{"formula": "Co2AgAl", "sg": "P-6m2", "xc": "DFT-LDA", "density of states N(E) averaged over approximately E_F ± 0.2 eV [states/eV per atom]": 1.174, "average v_F [10⁵ m/s]": 2.305, "DOS spin polarization near E_F [%]": -50.77, "highest spin magnetic moment among all atomic sites [μB]": 0.886}
{"formula": "beta-tin Ge", "xc": "revTPSS", "density of states N(E) averaged over approximately E_F ± 0.2 eV [states/eV per atom]": 0.372, "average v_F [10⁵ m/s]": 13.99}
{"formula": "Heusler AuAgZn2", "xc": "PBE+D3", "density of states N(E) averaged over approximately E_F ± 0.2 eV [states/eV per atom]": 0.241, "average v_F [10⁵ m/s]": 14.19}
{"formula": "B2 CaTl", "case": "[001], [110] shear strain component = +3.38%", "xc": "GGA-PBE", "density of states N(E) averaged over approximately E_F ± 0.2 eV [states/eV per atom]": 0.520, "average v_F [10⁵ m/s]": 8.921, "energy relative to the unstrained structure [meV atom⁻¹]": 3.100, "shearing stress [GPa]": 0.967}
{"formula": "MnFeO2", "sg": "I41/amd", "xc": "AM05", "density of states N(E) averaged over approximately E_F ± 0.2 eV [states/eV per atom]": 0.723, "DOS spin polarization near E_F [%]": -45.87, "highest spin magnetic moment among all atomic sites [μB]": 4.215}
{"formula": "Zr2FeB2", "sg": "P4/mbm", "case": "[001], [100] shear strain component = +1.2%", "xc": "WC", "density of states N(E) averaged over approximately E_F ± 0.2 eV [states/eV per atom]": 0.380, "DOS spin polarization near E_F [%]": -0.79, "highest spin magnetic moment among all atomic sites [μB]": 0.426}
{"formula": "WPt", "sg": "Pmma", "xc": "PBE+SOC", "density of states N(E) averaged over approximately E_F ± 0.2 eV [states/eV per atom]": 0.667, "average v_F [10⁵ m/s]": 3.798}
{"formula": "NbBiCl", "sg": "P3m1", "xc": "rev-vdW-DF2", "density of states N(E) averaged over approximately E_F ± 0.2 eV [states/eV per atom]": 0.578, "average v_F [10⁵ m/s]": 4.203}
{"formula": "PtZnGe2", "sg": "P-3m1", "case": "at the lattice parameters of PtZnSn2", "xc": "r²SCAN", "density of states N(E) averaged over approximately E_F ± 0.2 eV [states/eV per atom]": 0.412, "average v_F [10⁵ m/s]": 7.227}
{"formula": "ScTaO2", "sg": "Pnnm", "case": "+0.5% biaxial strain in the (100) plane", "xc": "GGA-PBE", "density of states N(E) averaged over approximately E_F ± 0.2 eV [states/eV per atom]": 0.300}
{"formula": "Co2OS", "sg": "R3m", "xc": "GGA-PBEsol", "density of states N(E) averaged over approximately E_F ± 0.2 eV [states/eV per atom]": 1.773, "average v_F [10⁵ m/s]": 1.063, "highest spin magnetic moment among all atomic sites [μB]": 1.900}
{"formula": "C54 TiSi2", "sg": "Fddd", "case": "+1.5% equibiaxial strain in (001), other strain components zero", "xc": "r²SCAN", "density of states N(E) averaged over approximately E_F ± 0.2 eV [states/eV per atom]": 0.345}